| Crystal | Space group | Method | Remark | Result |
|---|---|---|---|---|
| AgBSe₂ | I-42d, No. 122 | DFT-r2SCAN | doubtful: the cell is unstable against strain in DFT | elastic constant C11 123.7 GPa; elastic constant C12 67.40 GPa; elastic constant C13 67.61 GPa; elastic constant C33 86.18 GPa; elastic constant C44 -4.75 GPa |
| CsPb2F5 | I4/mmm | SevenNet-l3i5 (machine-learned potential) | - | elastic constant C11 82.18 GPa; elastic constant C12 32.52 GPa; elastic constant C13 -0.17 GPa; elastic constant C33 10.15 GPa; elastic constant C44 -5.94 GPa |
| Rb2MnI6 | Fm-3m | WC | - | elastic constant C11 16.63 GPa; elastic constant C12 19.97 GPa; elastic constant C44 10.69 GPa; largest spin moment on one atom 3.232 μB |
| CaRuC | P4/nmm, No. 129 | DFT-HSE06 | doubtful | elastic constant C11 199.5 GPa; elastic constant C12 78.46 GPa; Poisson's ratio (Hill average) 0.227 |
| Y2GeMoO8 | I-4 | DFT-PBEsol | doubtful: the cell is unstable against strain in DFT | elastic constant C11 256.1 GPa; elastic constant C12 138.3 GPa; elastic constant C13 91.35 GPa; elastic constant C33 227.8 GPa; elastic constant C44 21.92 GPa |
| MgPtNiAl | F-43m, No. 216 | EAM (force field) | - | elastic constant C11 71.96 GPa; elastic constant C12 107.7 GPa; elastic constant C44 40.68 GPa |
| NbNiCuAl | F-43m, No. 216 | SevenNet-0 (machine-learned potential) | - | elastic constant C11 144.8 GPa; elastic constant C12 167.6 GPa; elastic constant C44 29.81 GPa |
| TiPdGe | P-6m2, No. 187 | SevenNet-l3i5 (machine-learned potential) | - | elastic constant C11 150.4 GPa; elastic constant C12 209.0 GPa; elastic constant C13 96.78 GPa; elastic constant C33 143.5 GPa; elastic constant C44 42.11 GPa |
| TiTaSb | I4/mmm | PET-MAD-S 1.6 (machine-learned potential) | - | elastic constant C11 119.8 GPa; elastic constant C12 121.8 GPa; elastic constant C13 84.00 GPa; elastic constant C33 229.3 GPa; elastic constant C44 41.30 GPa |
| BeNa₂SiSe₄ | I-4, No. 82 | DFT-PBEsol | doubtful: the cell is unstable against strain in DFT | elastic constant C11 75.41 GPa; elastic constant C12 26.19 GPa; elastic constant C13 28.64 GPa; elastic constant C33 30.80 GPa; elastic constant C44 20.80 GPa |
| ordered Mg₀.₅Hg₀.₅S | R-3m, No. 166 | PET-OMat-S+D3(BJ) (machine-learned potential) | - | elastic constant C11 55.26 GPa; elastic constant C12 28.83 GPa; elastic constant C13 31.71 GPa; elastic constant C33 205.1 GPa; elastic constant C44 -3.94 GPa |
| TiVAs | P4/nmm, No. 129 | DFT-PBEsol | doubtful: the cell is unstable against strain in DFT | elastic constant C11 189.5 GPa; elastic constant C12 212.7 GPa; elastic constant C13 108.3 GPa; elastic constant C33 330.2 GPa; elastic constant C44 79.40 GPa |
| BiSbO4 | I41/a | DFT-HSE06 | doubtful: the cell is unstable against strain in DFT | elastic constant C11 208.2 GPa; elastic constant C12 143.2 GPa; elastic constant C13 79.85 GPa; elastic constant C33 171.5 GPa; elastic constant C44 31.01 GPa |
| SnHg₃S₄ | I-42m, No. 121 | DFT-PBEsol | doubtful: the cell is unstable against strain in DFT | elastic constant C11 60.34 GPa; elastic constant C12 51.26 GPa; elastic constant C13 49.62 GPa; elastic constant C33 61.52 GPa; elastic constant C44 -14.66 GPa |
| Hf4Zr3Ti3Cu2 | R-3m | PET-OMAD-S (machine-learned potential) | - | elastic constant C11 64.83 GPa; elastic constant C12 114.6 GPa; elastic constant C13 90.32 GPa; elastic constant C33 151.9 GPa; elastic constant C44 -34.84 GPa; highest zone-centre vibration of the computed cell 277.9 cm⁻¹ |
| Au₂SnSb₂ | R-3m, No. 166 | PET-OMat-S (machine-learned potential) | - | elastic constant C11 103.2 GPa; elastic constant C12 51.30 GPa; elastic constant C13 66.52 GPa; elastic constant C33 70.20 GPa; elastic constant C44 20.25 GPa |